{"compound": "zircon (ZrSiO4)", "system": "N–P defect pair (NO–PSi), charge -2, atom: P with 1 N at 1.57 Å, 2 O at 1.63 Å and 1 Si at 2.30 Å, part of the defect", "method": "PBEsol ΔSCF on r²SCAN geometries", "remark": "such values missed their lab check, which had only other elements", "P 2p binding energy minus that of phosphorus substituting for silicon in charge state +1 [eV]": -3.71}
{"compound": "3C-gallium phosphide", "system": "Te–vacancy defect pair (TeP–VP), charge 0, atom: P with 4 Ga at 2.34 to 2.36 Å, 3.9 Å from the defect", "method": "HSE06 ΔSCF on r²SCAN geometries", "remark": "such values missed their lab check, which had only other elements; one k-point can split like atoms by about 0.3 eV", "P 2p core-level shift relative to the perfect crystal [eV]": -0.19}
{"compound": "zinc-blende indium phosphide", "system": "P self-interstitial (P_i), charge +3, atom: P with 4 P at 2.36 to 2.38 Å, part of the defect", "method": "HSE06 ΔSCF on r²SCAN geometries", "remark": "such values missed their lab check, which had only other elements; one k-point can split like atoms by about 0.3 eV; less sure, as charge may have moved towards the hole", "P 2p core-level shift relative to the perfect crystal [eV]": 3.29}
{"compound": "4H-SiC", "space_group": "P63mc", "system": "P on Si's site next to Ti on Si's site, 4H polytype, charge +1, on the Si site with 4 C at 1.88 to 1.89 Å, atom: P with 4 C at 1.78 to 1.83 Å, part of the defect", "method": "PBEsol ΔSCF on r²SCAN geometries", "remark": "such values missed their lab check, which had only other elements", "P 2p binding energy minus that of phosphorus substituting for silicon in charge state +1 [eV]": -0.07}